Simulation summary

Compound; Space group; System; Functional; Remark; Result
4H-carborundum; -; vanadium dopant on a silicon site complexed with a vacancy on the carbon sublattice, h site of C, k site of Si, net magnetization 0 μB in the -1 charge state and 1 μB in the -2 charge state, -1 charge state in a metastable structure; HSE06 hybrid DFT; "may be a broken-symmetry spin state; a lower electronic state was found; such values missed their lab check"; "relaxation energy (charge -1, from the geometry of charge -2) 0.42 eV; Huang Rhys factor (charge -1, from the geometry of charge -2) 8.1; effective phonon energy (charge -1, along the -1/-2 configuration coordinate) 44 meV; relaxation energy (charge -2, from the geometry of charge -1) 0.43 eV; Huang Rhys factor (charge -2, from the geometry of charge -1) 7.9; effective phonon energy (charge -2, along the -1/-2 configuration coordinate) 47 meV"
diamond (carbon); -; oxygen-vacancy complex (O_C–V_C), N↑ − N↓ equivalent to 3 μB at q = -1 and 2 μB at q = -2; DD-r²SCAN; "the spin is unsure; a lower electronic state was found; such values missed their lab check"; "relaxation energy (charge -1, from the geometry of charge -2) 0.28 eV; Huang Rhys factor (charge -1, from the geometry of charge -2) 4.0; effective phonon energy (charge -1, along the -1/-2 configuration coordinate) 69 meV; relaxation energy (charge -2, from the geometry of charge -1) 0.27 eV; Huang Rhys factor (charge -2, from the geometry of charge -1) 3.9; effective phonon energy (charge -2, along the -1/-2 configuration coordinate) 68 meV"
baddeleyite (zirconium(IV) oxide); -; cadmium dopant on a zirconium site, N↑ − N↓ equivalent to 0 μB at q = 0 and 1 μB at q = -1; DD-r²SCAN; "a lower electronic state was found; one charge is never the lowest (negative U); such values missed their lab check"; relaxation energy (charge 0, from the geometry of charge -1) 2.58 eV
diamond cubic elemental silicon; Fd-3m; indium–tellurium complex (In_Si–Te_Si), N↑ − N↓ equivalent to 0 μB at q = +1 and 1 μB at q = 0; HSE06 hybrid DFT; "depends on the cell's size; such values missed their lab check"; "relaxation energy (charge +1, from the geometry of charge 0) 0.04 eV; Huang Rhys factor (charge +1, from the geometry of charge 0) 2.5; effective phonon energy (charge +1, along the +1/0 configuration coordinate) 14 meV; relaxation energy (charge 0, from the geometry of charge +1) 0.03 eV; Huang Rhys factor (charge 0, from the geometry of charge +1) 2.1; effective phonon energy (charge 0, along the +1/0 configuration coordinate) 12 meV"
wurtzite beryllium monoxide; P63mc; fluorine dopant on an oxygen site, N↑ − N↓ equivalent to 1 μB at q = -2 and 0 μB at q = -3, higher-lying local minimum at q = -3; r2SCAN meta-GGA; "one charge is never the lowest (negative U); such values missed their lab check"; "relaxation energy (charge -2, from the geometry of charge -3) 1.67 eV; Huang Rhys factor (charge -2, from the geometry of charge -3) 31; effective phonon energy (charge -2, along the -2/-3 configuration coordinate) 46 meV; relaxation energy (charge -3, from the geometry of charge -2) 1.90 eV; Huang Rhys factor (charge -3, from the geometry of charge -2) 32; effective phonon energy (charge -3, along the -2/-3 configuration coordinate) 53 meV"
β-trisilicon tetranitride; -; carbon–vacancy complex (C_N–V_N), at N sites with 3 Si neighbors (average 1.73 Å) and 3 Si neighbors (average 1.74 Å), spin moment 1 μB in the -1 charge state and 0 μB in the -2 charge state, with the -2 charge state in a metastable structure; r2SCAN meta-GGA; "the pair isn't bound at some charges; such values missed their lab check"; "relaxation energy (charge -1, from the geometry of charge -2) 1.07 eV; Huang Rhys factor (charge -1, from the geometry of charge -2) 26; effective phonon energy (charge -1, along the -1/-2 configuration coordinate) 35 meV; relaxation energy (charge -2, from the geometry of charge -1) 1.06 eV; Huang Rhys factor (charge -2, from the geometry of charge -1) 23; effective phonon energy (charge -2, along the -1/-2 configuration coordinate) 40 meV"
α-germanium; -; boron-vacancy complex (B_Ge–V_Ge), N↑ − N↓ equivalent to 1 μB at q = -2 and 0 μB at q = -3; HSE06 hybrid DFT; "the pair isn't bound at some charges; less sure for a partly filled level; depends on the cell's size; such values missed their lab check"; "relaxation energy (charge -2, from the geometry of charge -3) 0.05 eV; Huang Rhys factor (charge -2, from the geometry of charge -3) 4.4; effective phonon energy (charge -2, along the -2/-3 configuration coordinate) 12 meV; relaxation energy (charge -3, from the geometry of charge -2) 0.06 eV; Huang Rhys factor (charge -3, from the geometry of charge -2) 4.6; effective phonon energy (charge -3, along the -2/-3 configuration coordinate) 13 meV"
sapphire (aluminum(III) oxide); -; zinc–hydrogen complex (Zn_Al–H_i), N↑ − N↓ equivalent to 0 μB at q = 0 and 1 μB at q = -1, higher-lying local minimum at q = -1; r2SCAN meta-GGA; "one charge is never the lowest (negative U); such values missed their lab check"; relaxation energy (charge 0, from the geometry of charge -1) 4.30 eV